Calculated properties

Q: What does PBE0-D3(BJ)//ωB97X-D3(BJ) give for the process MoCl5(NiPr2)(g) + e⁻ → MoCl5(g) + NiPr2⁺(g, rearranged) + 2e⁻ (remark: not checked against measurements)?
A: The thermodynamic threshold energy at 0 K is 5.73 eV.

Task: estimate the DFT (r2SCAN) result for AlAs (F-43m) (in tension along [210], other stresses relaxed) (remark: not checked against measurements).
Answer: engineering strain at the peak of the tensile stress–strain curve 27.5 %

Task: estimate the r2SCAN+rVV10 result for the band of the bend of NH bonded to two Si (the higher in wavenumber of 2 such; 3 modes per cell) at the reacting site after the step N-H* + SiHCl3 → N-SiHCl2* + HCl on β-Si3N4(0001) functionalized with NH2 at 6.0/nm² and NH at 6.0/nm² (1.5 nm² supercell) (remark: not checked against measurements; the product may have lower forms).
Answer: per-cell infrared absorption intensity for light polarized normal to the surface 160 km/mol

Task: estimate the r2SCAN on HSE06 geometries result for W replacing Hf paired with La replacing Hf in monoclinic HfO2 (P2_1/c) (charge -2, spin 3/2, about C1 symmetry, nucleus: Hf with 7 O at 2.06 to 2.19 Å, 3.2 Å from the atom with the most spin) (remark: hardly checked against measurements for such a metal; the isotropic part lacks core polarization).
Answer: isotropic component of the ¹⁷⁷Hf hyperfine tensor 7.26 MHz and ¹⁷⁷Hf dipolar HFC A_dip (A∥ = A_iso + 2A_dip) -0.13 MHz

Q: What does r2SCAN ΔSCF on HSE06 geometries give for a Si atom (bonded to 4 C at 1.74 to 1.90 Å; 2.8 Å from the defect's centre; 3.7 Å into the 4H-SiC from the interface at the Si face (0001) of 4H-SiC) at a Si vacancy (charge +1; spin moment 1 μB; 5.8 Å into the 4H-SiC from the interface at the Si face (0001) of 4H-SiC) in a stack of SiO2 on 4H-SiC(0001) and (000-1) (remark: atoms' shifts narrowly missed their lab check; one small model of the interface; the mean of any spin-split line; atoms move off their sites; the frozen core made Si's shifts 12% too large in test molecules)?
A: The Si 2p binding energy shift with respect to the average in the interior of defect-free 4H-SiC is -0.29 eV.

Q: What does PBEsol on r2SCAN+rVV10 geometries give for N dopant on the O site at the 180° (010) domain wall in orthorhombic Pca2_1 ZrO2 (tetragonal motif maintained across the boundary, polar layers not offset, defect with charge -1 at (0.25, 0.25, 0.25) in the paraelectric parent cell, O site in 4-fold coordination, 54 Å² of boundary per defect, boundary motion via O ions shifting inside their own cation tetrahedra) (remark: not checked against measurements)?
A: The domain-wall motion barrier without the defect, for the same wall area is 0.098 eV.

Task: estimate the result of a mean-field microkinetic model on rev-vdW-DF2 (worse than guessing on published processes) for thermal ALD of W on W(110) from WH2Cp2, then O2, then CH3OH (doses: 10 Pa for 2 s then 100 Pa for 10 s then 100 Pa for 10 s, with 5 s purges) (remark: this model missed its lab check; the precursor already loosens a ligand as it lands; the model has no sink for the precursor's carbon, so any that stays limits growth; saturation is unsure, as dense layers rebuild the surface; no growth of W, with solid W17O47 favoured; that may be false, as this functional puts deposition too far uphill).
Answer: net W deposition per ALD cycle at 100 °C 0.00 atoms/nm²

Q: What does LDA on r2SCAN+rVV10 geometries give for a shorted capacitor of polar (Pca21) Hf0.5Zr0.5O2 (001) on Ti-ended TiN(111) and under Ir(111) (8 cation planes thick, ordered alloy, rock-salt TiN and fcc Ir strained to fit the film, abrupt single-domain model, polarization counted from cubic fluorite) (remark: not checked against measurements; the top electrode is strained by up to 6.9%)?
A: The Φ_Bn(P↑) − Φ_Bn(P↓), averaged over both interfaces is 0.68 eV and the energy per unit area for upward polarization relative to downward is -1.86 J/m².

Task: estimate the optB86b-vdW result for a bilayer of SnSSe (Se-Sn-S from the bottom) on ZrS2 sliding from AbC AcB to AbC BaC stacking (sites lettered from the bottom, anions in capitals, strained to a common lattice) (remark: not checked against measurements).
Answer: lattice constant a 3.700 Å, change in the electrostatic potential discontinuity, top-side minus bottom-side vacuum -66.4 mV and out-of-plane 2D switchable polarisation (magnitude of ΔP_z/2) 0.294 pC/m

Task: estimate the hybrid DFT (HSE06) result for a Te substitutional paired with an Al substitutional in Si (energetically preferred configuration in each charge state) (remark: a charge isn't stable at this strain).
Answer: strain-induced change in formation energy of the defect in charge state 0, most favourable orientation, (001) biaxial strain of -2% 199 meV and strain-induced change in formation energy of the defect in charge state 0, most favourable orientation, (001) biaxial strain of +2% -306 meV

Task: estimate the hybrid DFT (HSE06) result for Pca2₁ ZrO2 with Y on 6.25% and W on 3.12% of the cation sites (stress-free, Zr29Y2WO64 SQS supercell, one configuration).
Answer: orientationally averaged static dielectric constant, clamped cell 25.9, static relative permittivity ε_r along the long axis a at constant strain 21.4, static dielectric constant along b at fixed strain 28.2 and ε_cc(0) at fixed strain, c being the polar axis 28.0

Q: What does DD-PBE0 on HSE06 geometries give for an interstitial H atom paired with Y replacing Hf in ordered Hf0.5Zr0.5O2 (Pc) (polar orthorhombic phase, Hf and Zr in alternate (001) planes, charge +1, spin 1/2, about C1 symmetry, nucleus: Hf with 7 O at 2.07 to 2.16 Å and 1 H at 2.42 Å, 3.22 Å from the atom with the most spin) (remark: the isotropic part lacks core polarization)?
A: The isotropic component of the ¹⁷⁷Hf hyperfine tensor is -5.22 MHz and the ¹⁷⁷Hf dipolar HFC A_dip (A∥ = A_iso + 2A_dip) is -0.16 MHz.

Q: What does DFT-LDA give for GaN:Ca,Ge (4.17 and 4.17 cat%, respectively), layered hexagonal structure with the layers fixed flat (stress-free, Ga44Ca2Ge2N48 SQS supercell, one configuration) (remark: the same calculation in HSE06 missed its lab check)?
A: The calculated E_gap (counting any defect levels) is 1.5 eV.

Task: estimate the r2SCAN-D4//ωB97X-D3(BJ) result for RhH(CO)3 + N2H4 → RhH(NH2)2(CO)3 (gas phase, oxidative addition) (remark: the same calculation in ωB97M-V missed its lab check on transition metals' reaction enthalpies).
Answer: heat of reaction ΔH at 298 K -27.3 kJ/mol

Task: estimate the hybrid DFT (HSE06) result for S replacing O in monoclinic ZrO2 (P2_1/c) (charge +3, spin 1/2, on the O site with 3 Zr at a mean 2.09 Å, about C1 symmetry, nucleus: S with 1 O at 1.64 Å and 4 Zr at 2.52 to 3.09 Å, part of the defect and with the most spin) (remark: this charge is never the stable one; the isotropic part lacks core polarization).
Answer: smallest-magnitude principal value of the ³³S hyperfine tensor 34.5 MHz, ³³S HFC tensor principal component (intermediate in magnitude) 39.1 MHz and largest-magnitude principal value of the ³³S hyperfine tensor 218 MHz

Q: What does hybrid DFT (HSE06) give for Ir on Si's site in 4H-SiC (P63mc) (4H polytype, charge -2, spin 3/2, on the hexagonal site of Si, about C3v symmetry, nucleus: C with 4 Si at 1.88 to 1.90 Å, 4.77 Å from the atom with the most spin, mean of 3 alike)?
A: The smallest-magnitude principal value of the ¹³C hyperfine tensor is 5.93 MHz, the ¹³C hyperfine tensor eigenvalue with the second-largest absolute value is 5.97 MHz, the ¹³C hyperfine tensor eigenvalue with the largest absolute value is 8.06 MHz and the core-polarization correction to the ¹³C Fermi-contact hyperfine coupling is -0.52 MHz.

Task: estimate the r2SCAN ΔSCF result for an O-site vacancy paired with Hf replacing La in A-La2O3 (charge +1, on the O site with 6 La at 2.73 Å, atom: Hf with 5 O at 2.04 to 2.20 Å, part of the defect) (remark: such values missed their lab check, which had only other elements; the frozen core may make Hf's shifts 10 to 20% too large).
Answer: initial-state term of ΔE_B(Hf 4f) (reference: Hf on the La site, defect charge +1) 0.00 eV

Q: What does RPBE ΔSCF on r2SCAN+rVV10 geometries give for a surface Mo atom (bonded to 10 Mo, and to C of the adsorbate; level with the adsorbate-free surface's top heavy atom; one of 2 alike) beside intact adsorbed NiCp2 on clean (110) surface of molybdenum (surface coverage 0.89 nm⁻²) (remark: its lab check passed, but had no case like this; partly dissociated, with a bond stretched by over 18%; at best metastable, as a reacted form is lower)?
A: The Mo 3d5/2 binding energy (referenced to the Fermi level, calibrated to one measured line) is 227.71 eV and the Mo 3d5/2 core-level shift with respect to the substrate line is -0.19 eV.

Task: estimate the RPBE result for oxygen vacancy (V_O) in the vicinity of the Si4O5N2/Si(001) interface (4.7 Å into the amorphous Si4O5N2 from interface 1, total charge 0, reaction: among the atoms of Si-Si + HF, a step that breaks F-H and forms Si-H and Si-F) (remark: one path at one site in one model; the start is hardly a minimum; may include a change elsewhere in the stack; the reactants have a lower arrangement; not checked against measurements).
Answer: initial-state energy relative to the isolated neutral site and gas-phase HF 0.82 eV

Task: estimate the HSE06 on r2SCAN geometries result for an O atom (bonded to 2 In and 2 Zn; 3.55 Å from the defect) at interstitial H (charge -1; as a hydroxyl; nearest metals In at 2.7 Å, Zn at 2.7 Å, Ga at 2.8 Å, Zn at 2.8 Å and Zn at 3.3 Å) in amorphous oxide with a metal composition of In:Ga:Zn = 5:1:6 (remark: such values missed their lab check; a learned potential made the glass; it may ionize in a larger cell; metals trap two of the electrons, and in HSE06 such forms are almost never as stable as charge +1).
Answer: NQCC C_Q for ¹⁷O -2.32 MHz

Q: What does r2SCAN ΔSCF on r2SCAN+rVV10 geometries give for a Hf atom (bonded to 4 O, and to 3 O of the surface) of intact adsorbed Hf(OiPr)4 on amorphous Al2O3 with 7.2 OH per nm² (coverage 0.45 per nm²) (remark: not checked against measurements; one small patch, and a learned potential made the glass; the surface is metastable, as it has a lower form; less sure for a transition metal in a compound)?
A: The core-level Hf 4f7/2 binding-energy shift (relative to Hf bonded to 4 O in gaseous Hf(OiPr)4) is 0.04 eV, the initial-state part of the Hf 4f7/2 shift (relative to Hf bonded to 4 O in gaseous Hf(OiPr)4) is 0.81 eV and the final-state (screening) part of the Hf 4f7/2 shift (relative to Hf bonded to 4 O in gaseous Hf(OiPr)4) is -0.77 eV.

Task: estimate the RPBE + transition-state theory with a kT/h prefactor result for a Si dangling bond bonded back to two Si atoms and one O atom near the interface between SiO2 and Si(001), model 3 (0.7 Å into the Si from interface 2, total charge 0, reaction: Si-H + HF → Si-F + H2) (remark: one path at one site in one model; an end point may not be fully relaxed; not checked against measurements).
Answer: decadic logarithm of the forward rate constant in 1/s, corrected for zero-point energy, at 125 °C -0.7 and decadic logarithm of the forward rate constant in 1/s, corrected for zero-point energy, at 400 °C 5.1

Q: What does transition-state theory with Eckart tunneling on PBE0-D3(BJ)//ωB97X-D3(BJ) give for the gas-phase protolysis Pt(CH3)2(NH2)Cp + NH3 → Pt(CH3)(NH2)2Cp + CH4 (remark: the same calculation in ωB97M-V missed its lab check on rates)?
A: The base-10 logarithm of the limiting high-pressure rate constant k_∞ in cm³ molecule⁻¹ s⁻¹ at 100 °C is -35.6, the base-10 logarithm of the limiting high-pressure rate constant k_∞ in cm³ molecule⁻¹ s⁻¹ at 200 °C is -31.1, the base-10 logarithm of the limiting high-pressure rate constant k_∞ in cm³ molecule⁻¹ s⁻¹ at 300 °C is -28.1 and the base-10 logarithm of the limiting high-pressure rate constant k_∞ in cm³ molecule⁻¹ s⁻¹ at 400 °C is -26.0.

Task: estimate the DFT (r2SCAN) result for an O atom (bonded to 3 Ga; 2.88 Å from the defect) at an O vacancy holding one H (charge -1; as H on metal; the missing O was bonded to 3 Ga; nearest metals Ga at 1.9 Å, Ga at 2.0 Å, Ga at 2.2 Å, Ga at 3.0 Å and Ga at 3.2 Å) in amorphous Ga2O3 (remark: such values missed their lab check; a learned potential made the glass; metals trap two of the electrons).
Answer: NQCC C_Q for ¹⁷O 5.33 MHz and EFG asymmetry parameter η 0.40

Q: What does r2SCAN on r2SCAN+rVV10 geometries give for a surface Ge atom (bonded to 3 Ge, and to N of the adsorbate; 0.4 Å below the adsorbate-free surface's top heavy atom) beside intact adsorbed SiMe3(NHSiMe3) on bare Ge(100) slab with p(2×2) dimer buckling (surface coverage 0.78 nm⁻²)?
A: The net Bader charge of the germanium atom in the ground state is 0.24 e and the Bader charge of Ge with the core hole (hole charge included) is 0.03 e.

Q: What does DFT (PBEsol) give for the band of the Hf-N stretch of N bonded to two C and Hf (mixed with the rock of CH3 bonded to N; symmetric N-C stretch of CH3 bonded to N; the higher in wavenumber of 2 such; one mode per cell) at the reacting site before the step O-Hf(C5H5)(NMe2)2* → O-HfH(C5H5)(NMe2)* + MeN=CH2 (earlier: HfCp(NMe2)3 binds at O-H and loses NMe2 as HNMe2) on α-cristobalite SiO2(101) surface with 4.9 single silanol groups per nm² (1.6 nm² supercell) (remark: not checked against measurements; rough, from few k-points)?
A: The integrated IR absorption intensity per cell, summed over both in-plane polarisations is 20 km/mol.

Task: estimate the DFT (r2SCAN) result for an O atom (bonded to 1 In and 3 Zn at 1.89 to 2.21 Å) in amorphous In-Zn oxide (In:Zn = 1:1) (defect-free, quenched sample 5) (remark: such values missed their lab check; a learned potential made the glass).
Answer: NQCC C_Q for ¹⁷O 2.39 MHz and EFG asymmetry parameter η 0.33

Task: estimate the DFT (r2SCAN) result for Y replacing Zr paired with F replacing O in ZrSiO4 (I4_1/amd) (energetically preferred configuration in each charge state) (remark: not checked against measurements).
Answer: Ω_rel at q = 0 8.0 Å^3, formation energy sensitivity to equibiaxial tensile strain in the (001) plane for the defect with charge 0, ∂E_form/∂ε -131 meV/%, lowest slope of formation energy vs. tensile strain among defect orientations, uniaxial stress along [100], charge 0 -77 meV/% and rate of change of the formation energy with uniaxial-stress tensile strain along [100], q = 0, highest value over orientations -49 meV/%

Q: What does LAK on r2SCAN geometries give for an O atom (bonded to 1 In and 2 Ga; 3.31 Å from the defect) at an O vacancy holding one H (charge +1; as H on metal; the missing O was bonded to 1 In and 2 Ga; nearest metals Ga at 1.7 Å, In at 2.2 Å, Ga at 2.8 Å, Ga at 3.0 Å and Ga at 3.3 Å) in amorphous ternary oxide containing indium and gallium in a mole ratio of 1 to 5 (remark: such values missed their lab check; a learned potential made the glass; includes a lasting rearrangement of the glass; the sign means little, as η is near 1)?
A: The NQCC C_Q for ¹⁷O is 4.81 MHz.

Q: What does HSE06//r2SCAN+rVV10 give for initially bare monoclinic WO3(001), after replacing 1.8 O per nm² by 2 Br each (1.08 nm² cell)?
A: The change in vacuum level on surface modification, aligned to the potential in the slab interior is 0.23 eV.

Q: What does PBEsol on r2SCAN geometries give for Mn migration by the vacancy mechanism in HfB2 (P6/mmm) (on Hf's site, paired with a vacancy of Hf, rich limits set by the pure elements or spontaneous vacancies, ignoring other compounds) (remark: the same calculation in r2SCAN missed its lab check; may not be converged with the cell's size; diffusion in real samples may be far faster)?
A: The activation energy for diffusion including vacancy formation in the hafnium-rich limit is 10.54 eV and the activation energy for diffusion including vacancy formation in the boron-rich limit is 7.31 eV.

Task: estimate the LC-ωPBE-D3(BJ)/SMD//B3LYP-D4 result for the rupture of the Si–N linkage upon H2F3⁻ attack on Si(OH)2F–NHSiH3 (a molecular model of silicon nitride) in aqueous media (microsolvated by 3 extra waters, 1 mol/L etchant, associative route) (remark: this method missed its lab check).
Answer: complexation free energy at 25 °C (reactant complex minus separated reactants) 6.2 kJ/mol, first transition-state free energy with respect to infinitely separated reactants (silicon–fluorine bond formation and hydrogen transfer, 25 °C) 51.7 kJ/mol, free energy of the adduct intermediate relative to the isolated reactants at 25 °C -8.9 kJ/mol, Gibbs energy at 25 °C of the second transition state, where the silicon–nitrogen bond breaks, referenced to infinitely separated reactants 3.3 kJ/mol and ΔG_PC relative to isolated reactants (T = 25 °C) -36.7 kJ/mol